Calculated properties

crystal & symmetry & theory & heat of formation [eV per atom] \\
\hline
AgPdSnZr & F$\bar{4}$3m & PBEsol & -0.5 \\